substitutional N at the O site in amorphous InGaZnO4 quenched at 270 K/ps, site: O, original first shell: 3 Zn at 1.89/1.95/2.10 Å + 1 In at 2.17 Å / hybrid DFT (HSE06) (remark: a learned potential made the glass; not checked against measurements, and a related check on crystals missed; the RPA puts such levels lower in energy; one site in one model) / transition level below conduction band (+1/-1): 0.99 eV